At the r²SCAN level, fluorite cadmium difluoride (space group Fm-3m, cubic) shows a hole mass (harmonic mean over directions) of 2.754 m_e.
According to TPSS, oxygen substituting for phosphorus in Ca2P (space group R-3m, rhombohedral) (biaxial ε_∥ = -1% on (0001), 25% O) has a density of states within about 0.4 eV of the Fermi level of 0.482 states/eV per atom.
At the GGA-PBE level, a neutral hydrogen interstitial in A15 Ti3Pt (supercell size: 32 atoms) shows a largest shift of a host atom of 0.058 Å.
At the revPBE level, the NaCl-type calcium monotelluride (110) surface (20.0 Å slab) (remark: doubtful: it includes the strain energy of another functional's geometry) shows a surface energy of 0.51 J/m².
At the GGA-PBE level, the Ba2TiNbS6 (10-10) surface (space group P-3m1, trigonal) (17.3 Å slab) shows a work function of 3.39 eV.
According to GGA-PBEsol, a neutral Ga-on-Sc antisite in ScGaAl2O6 (space group R3) (40-atom cell) has a mean outward shift of the defect site's first shell of neighbours of -0.065 Å and a largest shift of a host atom of 0.094 Å.
At the GGA-PBE level, a neutral P vacancy in Al2NP (space group R3m) (28-atom cell) shows a mean outward shift of the defect site's first shell of neighbours of -0.226 Å and a largest shift of a host atom of 0.357 Å.
According to WC, the NiCu2 (111) surface (space group Fm-3m, cubic) (9.5 Å slab) (remark: doubtful: it includes the strain energy of another functional's geometry) has a surface energy of 1.21 J/m².
According to LDA, the TlBiSeTe (11-20) surface (space group R3m, rhombohedral) (4.4 Å slab) (remark: doubtful: it includes the strain energy of another functional's geometry) has a surface energy of 0.35 J/m².
According to GGA-PBEsol, a (010)-oriented slab of AuCuSn2 (t_film ≈ 11 Å, surface ∥ parent {0001}_hex, In replacing the outermost Sn) (remark: doubtful) has a density of states within about 0.2 eV of the Fermi level of 0.543 states/eV per atom.
According to r2SCAN+rVV10, the (11-20) surface of TiAs (space group P63/mmc) (3.6 Å film) has a work function of 4.93 eV.
At the r²SCAN level, LuBa2Cu3O6 (space group P4/mmm, tetragonal) shows a density of states within about 0.4 eV of the Fermi level of 0.359 states/eV per atom.
According to r²SCAN, a neutral lithium interstitial in yttrium monoaluminate (space group Imma, orthorhombic) (supercell size: 40 atoms) has a net spin moment of the cell of 1 μB and a largest spin moment on one atom of 0.266 μB.
At the GGA-PBE level, the AgCuPdSn (100) surface (space group Pmn21, orthorhombic) (9.0 Å slab) (remark: doubtful: it includes the strain energy of another functional's geometry) shows a surface energy of 0.69 J/m².
According to WC, the InAlPSb (11-20) surface (space group P3m1, trigonal) (4.3 Å slab) has an electron affinity of 3.87 eV.
According to TPSS, In2SeS (space group P3m1) has a computed smallest direct gap of 0.635 eV.